Simulation summary

Crystal; Space group; Theory; Formation energy [eV/atom]
Cd4S3Se; P3m1; r2SCAN; -0.81